formula & symmetry & system & theory & result & expt. \\
\hline
Bi₅NiRh₄ & P-6m2 & - & r2SCAN+rVV10 & density 12.35 g/cm³; energy above competing phases 31 meV/atom; cohesive energy 4.25 eV/atom; states at Fermi level 0.58 per eV per atom & - \\
Au₂O₅Ru & Pmmm & - & r²SCAN & density 8.60 g/cm³; energy above competing phases 168 meV/atom; cohesive energy 3.79 eV/atom; states at Fermi level 0.34 per eV per atom & - \\
In₂NiSb₃ & C2/c & - & r²SCAN & density 7.27 g/cm³; energy above competing phases 127 meV/atom; cohesive energy 2.97 eV/atom; states at Fermi level 0.10 per eV per atom & - \\
Mo₂O₅Sr₂ & I4/mmm & - & r²SCAN & density 6.07 g/cm³; energy above competing phases 60 meV/atom; cohesive energy 5.70 eV/atom; states at Fermi level 0.19 per eV per atom & - \\
hexagonal Cu₃P & - & treated as non-magnetic & r2SCAN+rVV10 & density 7.58 g/cm³; cohesive energy 4.03 eV/atom; states at Fermi level 0.077 per eV per atom & Cu3P (P63cm): density = 7.147 g/cm³ \\
BaMnTaO5 & C2/m & - & r2SCAN+U & density 7.41 g/cm³; energy above competing phases 20 meV/atom & - \\
Zr2MoO7 & P21/c & - & r2SCAN+rVV10 & density 5.40 g/cm³; energy above competing phases 16 meV/atom; cohesive energy 6.90 eV/atom & - \\
Sc2Ti3Be2B8N2 & P-3m1 & - & GGA-PBEsol & density 4.19 g/cm³; energy above competing phases 20 meV/atom; states at Fermi level 0.20 per eV per atom & - \\
CoMnCr2Te6 & P-31m & - & r²SCAN & density 6.46 g/cm³; energy above competing phases 50 meV/atom; cohesive energy 3.21 eV/atom; states at Fermi level 0.26 per eV per atom & - \\
Fe₆IrPd₄Pt & P4/mmm & - & r²SCAN & density 11.55 g/cm³; energy above competing phases 49 meV/atom; cohesive energy 4.90 eV/atom; states at Fermi level 0.71 per eV per atom & - \\
BMnO₅Y & P3 & - & r2SCAN+U & density 4.50 g/cm³; energy above competing phases 50 meV/atom & - \\
Cu₄O₃Zn & Pmmm & - & r²SCAN & density 6.81 g/cm³; energy above competing phases 48 meV/atom; cohesive energy 3.94 eV/atom; states at Fermi level 0.11 per eV per atom & - \\